Computed values

hybrid DFT (HSE06) predicts that Li replacing Ga neighboring Zr replacing Ga in monoclinic Ga2O3 (charge +1, spin 1, on the Ga site with 4 O at a mean 1.84 Å and the Ga site with 6 O at a mean 2.00 Å, about C1 symmetry, nucleus: Ga with 6 O at 1.93 to 2.06 Å, 2.01 Å from the atom with the most spin) has a nuclear quadrupole coupling constant (NQCC) of gallium-69 of 12.3 MHz, a quadrupole asymmetry parameter of 0.58, a net spin within the atom's Voronoi cell of -0.007 electrons, a s contribution to the site's PAW-sphere spin magnetisation of -0.004 electrons and a p-orbital spin population in the atom's PAW sphere of -0.007 electrons.
PBEsol ΔSCF on r2SCAN geometries predicts that Ge on Ga's site next to Zn on Ga's site in wurtzite GaN (P63mc) (charge 0, atom: N with 1 Ge at 1.85 Å, 2 Ga at 1.95 to 1.96 Å and 1 Zn at 2.07 Å, 1.8 Å from the defect) (remark: such values missed their lab check) has a N 1s BE shift vs. pristine crystal of 0.12 eV.
DFT (r2SCAN) predicts that rhombohedral InGaZnO4 (R3m) with Mn substituting for 11.1% of the In (1.4×10²¹ dopants per cm³) (crystal with separate Ga and Zn layers, neutral dopants in a periodic supercell, undoped r2SCAN lattice parameters, without SOC) (remark: not checked against measurements; other states lie between the host-like edges) has a calculated ΔE_g on doping (host-like band edges) of 0.089 eV.
RPBE//r2SCAN+rVV10 predicts that the removal of one surface atom as H2O(g) on rearranged model of OH-containing a-Al2O3 with HF adsorbed at an areal density of 3.6 nm⁻² (1.11 nm^2 surface supercell) (remark: not checked against measurements; a rebuilt layer, which a real surface needn't reach; an upper bound; one patch of a glass that a learned potential made) has a lowest removal energy found among the sites, with any ligands supplied by the surface of 0.50 eV.
DD-RSH-CAM predicts that Ce replacing B in monoclinic Al7BN8 (No. 8) (chemically ordered alloy) (remark: not checked against measurements) has a highest stable charge state of 1 e.
r2SCAN molecular dynamics predicts that the recoil ejection of Br from the surface of initially adsorbate-free Al(110) slab with Br added at an areal density of 17.8 nm⁻² (kick along the outward normal to the Br atom, which has 1 Br-Al bond to the surface and is outermost, 0.90 nm² cell at 0 K, one trajectory after a recoil of 5.424 eV, the departing fragment being the kicked atoms with any ligands that hung on them, less any that have broken away) has a M_frag (atomic spheres) at 15.4 fs of 0.00 Bohr magnetons, a M_frag (atomic spheres) at 32.02 fs of 0.00 Bohr magnetons, a M_frag (atomic spheres) at 47.72 fs of 0.00 Bohr magnetons, a M_frag (atomic spheres) at 69.84 fs of 0.05 Bohr magnetons, a M_frag (atomic spheres) at 99.27 fs of 0.14 Bohr magnetons and a M_frag (atomic spheres) at 141.59 fs of 0.07 Bohr magnetons.
r2SCAN+rVV10 gives one C atom on free-standing single-layer 1H-WS2 with an opposite-face S divacancy of minimal separation (position: landing site) a largest harmonic wavenumber from the guest-only partial Hessian (sheet frozen) of 767 cm-1, a harmonic frequency of the adsorbate's 2nd highest mode (frozen substrate) of 766 cm-1 and a 3rd highest guest harmonic frequency in the rigid-membrane approximation of 505 cm-1.
HSE06 at r2SCAN's lattice predicts that C replacing O in polar orthorhombic HfO2 (No. 29) (charge +3, at a 4-fold site of O, C1 symmetry, local vibrational mode: the 2nd highest of 2, an asymmetric O-C-O stretch) (remark: its lab check passed, but had no case like this) has a ν_harm of 1039 cm-1.
RPBE on rescaled r2SCAN geometries gives a freestanding 3.09-nm-thick (101)-oriented thin film of tetragonal Os-Al compound Os2Al3 (No. 139) (51 atomic planes, both surfaces truncated at the Al plane 0.59 Å above the next Al plane, current in the [1-1-1] direction at 300 K) (remark: not checked against measurements; functionals differ widely on its moments) a ballistic conductance per unit width G/W of 8.16 G₀/nm, a ballistic conductance per unit area of 0.202 ×10¹⁵ S/m², a bulk-normalized ballistic conductance per area of 0.675, a (σ/τ)/(σ/τ)_bulk at equal constant τ of 0.470 and a ratio of majority-spin to total ballistic conductance of 49 %.
harmonic transition-state theory on r2SCAN+rVV10//rev-vdW-DF2 predicts that the reaction Ru(dmpd)2* + O* → Ru(CH3C(CH2)CHC(CH2)CH2)(dmpd)* + OH* on Ru(10-15) precovered with 5.9 O per nm² (1.69 nm² cell, dmpd: 2,4-dimethylpentadienyl) (remark: the same calculation in rev-vdW-DF2 missed its lab check on clean surfaces' barriers; the layer rearranges into a higher form than its reference, and a lower one may exist; the search may have missed a lower arrangement of the layer; may be too fast, as any rise to the separated fragments isn't counted) has a base-10 logarithm of the per-site forward rate constant in s⁻¹ at 200 °C and unit coverages of -1.0, a base-10 logarithm of the per-site forward rate constant in s⁻¹ at 300 °C and unit coverages of 1.5 and a base-10 logarithm of the per-site forward rate constant in s⁻¹ at 400 °C and unit coverages of 3.2.
r2SCAN on r2SCAN+rVV10 geometries gives the reaction Si-H + H2S → Si-SH + H2 of one molecule with one Si-H bond in silicon (amorphous, hydrogenated, 10 at.% H, cell formula H12Si108) (single 1.5 Å Si–H bond, a low-TS choice, attacked Si linked to 1 H and 3 Si, leaving H linked to 1 Si) (remark: the same calculation in r2SCAN+rVV10 missed its lab check on reaction energies; a learned potential made the glass; some cells of the glass have a lower form) an E_products − E_reactants (free molecule and empty glass as reactants, byproduct removed to the gas phase) of -0.03 eV.
HSE06-D3(BJ)//r2SCAN+rVV10 gives the reaction O-H* + TiCl4 → O-TiCl3* + HCl (first ligand exchange) on AlN(10-10), with one OH on each top Al and one H on each top N (0.93 nm² cell) (remark: r2SCAN+rVV10 missed its lab check on barriers; a higher saddle may lie on the way; other bonds change too) an E(TS) − E(adsorbed reactants) of 0.91 eV, an energy of the activated complex with the isolated reactants taken as zero of -0.98 eV and an activation energy of the back reaction from an intermediate of 0.58 eV.
HISS + transition-state theory with r2SCAN prefactors predicts that Cl_i in a-In-Ga-Zn-O (In:Ga:Zn = 5:1:6) (site-averaged) (remark: a learned potential made the glass; not checked against measurements; a lower hop is often missed; one hop doesn't show how mobile it is) has a log10 of the lowest-barrier hop rate per second, charge -1, Cl moving to another site, at 100 °C of -8.6, a log10 of the lowest-barrier hop rate per second, charge -1, Cl moving to another site, at 250 °C of -2.4 and a log10 of the lowest-barrier hop rate per second, charge -1, Cl moving to another site, at 400 °C of 1.1.
PBEsol on r2SCAN geometries gives Si on N's site in VN (P-6m2) (rich limits set by the pure elements or spontaneous vacancies, ignoring other compounds) (remark: not checked against measurements) a solution energy of Si under V-rich conditions, relative to bulk Si of 4.02 eV and a solution energy of Si under N-rich conditions, relative to bulk Si of 6.77 eV.
r2SCAN+rVV10 gives the reaction Bi (second layer) + Ge (top layer) → Bi (top layer) + Ge (second layer) (direct exchange between the top two layers; the two bonded atoms swap places directly, with no adatom or vacancy to help) on bare Ge(001)-2×1 surface (periodic surface cell, 2.56 nm²) (remark: not checked against measurements; its electronic state is in doubt; may be too high, as neighbouring dimers tilt alike at a saddle) a barrier height of 0.79 eV and an activation energy of the reverse reaction of 1.81 eV.
r2SCAN+rVV10 gives a tetragonal P4mm PbZr0.5Ti0.5O3(001) slab between two TiC(001) contacts held at the same potential (16 cation planes thick, ending in (Zr,Ti)O2 below and PbO above, ordered alloy, rock-salt TiC strained to fit the film, abrupt single-domain model, polarized away from the top interface, at the interface that the polarization points toward) (remark: not checked against measurements; the electrode is strained by up to 7.7%) a distance between the film's outermost cation plane and the first electrode plane of 2.26 angstrom, a buckling of the interfacial electrode plane of 0.28 angstrom, a net charge of the nearer electrode half by Bader partitioning, normalised to interface area of -0.98 e/nm², a Bader atomic charge averaged over the film's outermost O atoms of -1.29 e and a maximum height of the film's O atoms above its outermost cation plane of -0.16 angstrom.